Computed values

- amorphous form of InGaZnO₄, O atom (bonded to 3 In and 1 Zn; 3.31 Å from the defect) at interstitial H (charge +1; as a hydroxyl; nearest metals In at 2.4 Å, In at 2.7 Å, Zn at 2.8 Å, Ga at 2.8 Å and In at 2.9 Å): r2SCAN meta-GGA (remark: such values missed their lab check; a learned potential made the glass) quadrupole coupling C_Q of ¹⁷O -3.33 MHz, field-gradient asymmetry η 0.75